Simulation summary

Crystal & Space group & System & Method & Substitutional energy [eV] \\
\hline
VMo2CrN4 & P-6m2 & niobium dopant on a molybdenum site (Nb_Mo), 1 in every 8 substituted & PET-MAD-S 1.6 (machine-learned potential) & -1.21 \\
Ba2Nb5O9 & P4/mmm & scandium dopant on a barium site (Sc_Ba), 1 in every 4 substituted & MACE-MPA-0 (machine-learned potential) & 1.87 \\